The band of the bend of OH bonded to Hf and Si (one mode per cell) at the reacting site before the step O-H* + O-HfI3* → (O)2HfI2* + HI (earlier: HfI4 binds at O-H and loses I as HI) on amorphous SiO2 with 4.1 OH per nm² (1.5 nm² cell) was studied in rev-vdW-DF2 (remark: not checked against measurements; one small patch, and a learned potential made the glass), where its infrared intensity per cell for polarization perpendicular to the surface equals 34 km/mol.